cubic tantalum monoxide (TaO) (space group Pm-3m) by r2SCAN => K0 284 GPa
Cd8Ga7SbP8S8 (space group P1) by r2SCANh => atomic volume 23.0 Å^3/atom
orthorhombic Ir2GdB2 (111) surface (space group Fddd) by PET-MAD => ΔE_ads of undissociated H2O (relaxed and computed with an ML potential) -1.24 eV
elpasolite cesium sodium yttrium fluoride (100) surface (space group Fm-3m) by r2SCAN => IP 6.98 eV